DFT results

When a neutral zirconium vacancy defect (site 1 of 2) in Hf2Zr2NbS10 (space group P3m1) (45-atom host supercell, chemical potentials taken from the elemental phases) is calculated with rVV10 (remark: doubtful: the cells may differ in a second way, such as a distortion that only some of them made, so their differences needn't come from the stated change), the formation enthalpy is 7.40 eV.
When the (11-20) facet of ordered SrMg0.5Zn0.5 (space group R3m) (9.5 Å thick) is calculated with WC, the workfunction is 1.76 eV.
When the (100) facet of In2TeS4 (space group I4/m) (14.5 Å thick) is calculated with GGA-PBEsol, the conduction band minimum below the vacuum level is 4.72 eV.
When a neutral platinum vacancy defect in TiFePt2 (space group P4/mmm) (32-atom host supercell, chemical potentials taken from the elemental phases) is calculated with r²SCAN (remark: doubtful), the formation enthalpy is 2.91 eV.
When the (101) facet of V5Si3 (space group I4/mcm) (10.4 Å thick) is calculated with r²SCAN, the workfunction is 4.32 eV.
We ran MACE-MPA-0 (machine-learned potential) on vanadium replacing platinum in cooperite (PtS) (substituted fraction x = 1/16) and found that its energy of substitution is 0.48 eV.
When tantalum replacing tungsten (site 1 of 2) in W2VSnS8 (space group Cm) (substituted fraction x = 1/4) is calculated with PBEsol+DMFT, the largest lasting magnetic moment of any d shell in the paramagnetic regime is 0.705 μB and the largest instantaneous d-shell magnetic moment is 1.932 μB.
When the (010) facet of Pt3S2Se2Te2 (space group Cm) (5.8 Å thick) is calculated with SG4 (remark: doubtful: it includes the strain energy of another functional's geometry), the γ_surf is 0.90 J m⁻².
We ran HSE06 on Mg3CdCu6Ga2 (space group P3m1) and found that its calculated bandgap is 0.00 eV.
We ran vdW-DF2 on an ultrathin sheet of SnPtSSe3 (space group Cm) (1-layer) and found that its energy of cleavage is 0.27 J m⁻².
When the (100) facet of GaAl2P2Sb (space group I-4m2) (8.0 Å thick) is calculated with HSE06, the conduction band minimum below the vacuum level is 3.97 eV.
When a neutral oxygen vacancy defect in CoCNO2H5Cl2 (space group C2/c) (48-atom simulation cell) is calculated with r²SCANh (remark: doubtful), the calculated maximum gap around the Fermi energy is 2.678 eV and the calculated highest occupied to lowest unoccupied eigenvalue gap is 2.678 eV.
When indium replacing aluminum (site 2 of 2) in D022 NbAl3 (3.7% In doping) is calculated with HISS, the average DOS within approximately ±0.4 eV of the Fermi level is 0.122 states/eV per atom.
When InAlS3 (space group Cmc21) is calculated with TM, the calculated smallest direct gap is 2.490 eV.
We ran HSE12s on copper replacing ruthenium in YRu2Ga2C (space group P4/mmm) (substituted fraction x = 1/8) and found that its average DOS within approximately ±0.4 eV of the Fermi level is 0.332 states/eV per atom.
When the (001) facet of NbNiGe (space group I4/mmm) (19.3 Å thick) is calculated with GGA-PBEsol, the workfunction is 3.50 eV.